{"formula": "a-InGaZnO4 cooled at a rate of 270 × 10¹² K/s", "case": "O atom (bonded to 1 In, 1 Ga and 2 Zn; 3.48 Å from the defect) at interstitial H (charge +1; as a hydroxyl; nearest metals Zn at 2.3 Å, In at 2.5 Å, Zn at 2.8 Å, In at 2.9 Å and Zn at 3.1 Å)", "xc": "r²SCAN", "remark": "not checked against measurements; a learned potential made the glass; without the cell's charged background, about 0.2 eV higher per unit of positive charge; with the core hole its sign may differ", "initial-state O 1s binding energy relative to the average for oxygen in the defect-free film [eV]": 0.65, "initial-state ΔBE(O 1s) vs. the same atom without the defect [eV]": 0.49}